First-principles data

When V_O near the GeO₂/Ge(001) interface (1.9 Å into the amorphous GeO2 from interface 1, total charge 0, reaction: Ge-Ge + H2 → Ge-H + H-Ge) is calculated with HISS (remark: one path at one site in one model; may include a change elsewhere in the stack; not checked against measurements), the energy of the initial state relative to the neutral site alone and H2 in the gas is 0.18 eV, the energy of the transition state relative to the neutral site alone and H2 in the gas is 2.74 eV and the energy of the final state relative to the neutral site alone and H2 in the gas is 0.54 eV.
We ran HISS on regular Ga-O bond near the a-HfO₂/a-InGaZnO₄ interface (1.4 Å into the amorphous InGaZnO4 from interface 1, total charge 0, reaction: among the atoms of Ga-O + H2, a step that breaks Ga-H, Ga-H and O-H and forms Ga-H, Ga-H and O-H) (remark: one path at one site in one model; not checked against measurements) and found that its energy of the initial state relative to the neutral site alone and H2 in the gas is 0.82 eV and its energy of the final state relative to the neutral site alone and H2 in the gas is 0.41 eV.